Computed values

PBEsol predicts that Sc$_{4}$S$_{3}$O$_{3}$ (space group C2, no. 5) has a directional harmonic mean hole mass ⟨1/m$_{h}$*⟩⁻¹ of 0.647 m₀, a G$_{Hill}$ of 48.85 GPa, an E$_{Hill}$ of 125.8 GPa, a VRH Poisson's ratio of 0.288 and a v$_{L}$ (polycrystal) of 7.143 km s⁻¹.
r²SCAN predicts that TaRu2Ag (space group I-4m2) has a D(E) averaged from about 0.2 eV below to about 0.2 eV above E$_{F}$ of 1.132 states/eV per atom, a mean Fermi velocity ⟨v$_{F}$⟩ of 2.425 10⁵ m/s, a Drude plasma energy ħω_p averaged over directions of 3.982 eV, an in-plane Drude plasma frequency of 4.135 eV, a c-axis unscreened plasma energy of 3.658 eV and an orientation-averaged ρλ product of 10.38 10⁻¹⁶ Ω m².
r²SCAN predicts that BaSI (space group Immm, no. 71) (remark: doubtful) has a directional harmonic mean hole mass ⟨1/m$_{h}$*⟩⁻¹ of 3.658 m₀.
rSCAN predicts that HfV$_{2}$Al$_{4}$ (space group I4/mmm, no. 139) (on the lattice of HfV2Ga4) has a D(E) averaged from about 0.2 eV below to about 0.2 eV above E$_{F}$ of 0.424 states/eV per atom.
MACE-MPA-0 (machine-learned potential) gives ZrGa$_{2}$ (space group P6/mmm, no. 191) (+3% shear strain between [0001] and [11-20]) an energy relative to the unstrained structure of 5.211 meV atom⁻¹ and a shear component of the stress tensor of 3.166 GPa.
PBEsol gives Rb$_{2}$SeBr$_{4}$ (space group I4/mmm, no. 139) (+2% biaxial strain in the (110) plane) a cell volume per atom of 38.1 Å³/atom.
PBEsol predicts that Ba$_{2}$ZrSnO$_{6}$ (space group Fm$\bar{3}$m, no. 225) (at 1.5 GPa) has a lowest ω$_{opt}$(Γ) (< 0 if imaginary) of 28.21 cm-1, a direction-averaged optical dielectric constant of 4.673, a n$_{∞}$ (orientational average) of 2.162 and a double refraction (n$_{e}$ − n$_{o}$) of 0.000.
MS0 predicts that RbSc$_{2}$F$_{7}$ (space group Cmmm, no. 65) has a conduction-band effective mass of 2.51 m₀.